With HSE06 ΔSCF on r2SCAN+rVV10 geometries, we obtain for a C atom (in C10H10ClHf; bonded to H, 2 C and Hf; one of 10 alike) of the adsorbed product of the step O-H* + HfCp2Cl2 → O-Hf(C5H5)2Cl* + HCl on α-cristobalite SiO₂(101) slab with single (Q3) silanols at a coverage of 4.9 nm⁻² (areal coverage of 0.61 per square nanometer) (remark: its lab check passed, but had no case like this; the product may have lower forms) a binding energy E_b of the carbon 1s level with respect to the vacuum level of the surface without adsorbates (calibrated to one measured line) of 290.65 eV.